With r2SCAN, we obtain for the (001) face of Hg<sub>2</sub>W<sub>5</sub>Ta<sub>6</sub> in I4/mmm a work function of 4.4 eV.

Calculations on the (201) face of GaW<sub>3</sub>Si<sub>5</sub> in C2 with r2SCAN yield an E<sub>surf</sub> of 2.0 J m-2.

With RPBE, we obtain for the (010) surface of YTh2GeSi4 in Cmcm (remark: on (010), next to Ge and Y) a RPBE energy barrier for dissociative chemisorption of N<sub>2</sub>(g) of 1.65 eV.

With r2SCAN+rVV10, we obtain for Sc<sub>2</sub>Cs<sub>2</sub>Te<sub>3</sub>S in P3m1 an atomic volume of 33 Å³ per atom.

Calculations on CoVPo in F-43m with r2SCAN yield a net magnetization of 0.7 μ_B/atom.

With r2SCAN, we obtain for Ti<sub>7</sub>N<sub>8</sub> in R3m a mass density of 4.98 g/cc, a formation energy ΔE<sub>cp</sub> relative to the most competing phases of 37 meV atom⁻¹, a cohesive energy (E<sub>coh</sub>) of 6.56 eV atom⁻¹ and a D(E<sub>F</sub>) of 0.33 per eV per atom.

Calculations on Sn<sub>2</sub>ZnNiYb<sub>2</sub> in Pmc2<sub>1</sub> with r2SCAN yield a net magnetization of 0.0 μ_B/atom.

Calculations on Be<sub>3</sub>Rh<sub>4</sub> in I4/mmm with LDA yield a mass density of 9.80 g/cc and a D(E<sub>F</sub>) of 0.71 per eV per atom.

Calculations on NaAgAl2(CO3)2(OH)4 in C2/m with r2SCAN+rVV10 yield a self-trapping energy E<sub>ST</sub> of a hole of 0.92 eV and a separation between the STH level and the top of the valence band of 2.13 eV.

With r2SCAN, we obtain for Pt<sub>2</sub>Nb in Immm an enthalpy of formation of -0.8 eV atom⁻¹.

Calculations on HfNi in Pmma with r2SCAN yield a root-mean-square band velocity at E<sub>F</sub> of 4.70 10⁵ m/s, a plasma frequency along the a axis of 4.13 eV, a plasma frequency along the b axis of 5.25 eV and an ω<sub>p</sub> (E ∥ c) of 3.27 eV.

With r2SCAN, we obtain for Hf<sub>3</sub>SiO<sub>8</sub> in I-42m a computed band gap of 5.1 eV.

With r2SCAN, against HSE06's band edges, we obtain for interstitial H in ScTaSi2O8 in I-4m2 a position of the defect's donor level below E<sub>CBM</sub> of 0.93 eV, an energy separation between the deepest defect level and the nearest band edge of 0.93 eV and a defect formation energy of the +1 hydrogen interstitial at the valence band edge with respect to gaseous H<sub>2</sub> of -1.91 eV.

With r2SCAN+U+rVV10, we obtain for MnHPO3·H2O in Cc an enthalpy of formation of -1.7 eV atom⁻¹.

Calculations on GaFe<sub>3</sub>B in R-3m with r2SCAN yield an atomic volume of 12 Å³ per atom.

Calculations on Bi<sub>2</sub>CuHf<sub>2</sub> in I4/mmm with r2SCAN+rVV10 (remark: the magnetic order is undecided) yield a max. atomic moment of 0.18 μB, a magnetic polarization J of 0.00 T, a spin polarization ratio at the Fermi energy (absolute value) of 0.00 % and an energy of the lowest non-ferromagnetic order relative to the ferromagnetic state of -1 meV per magnetic atom.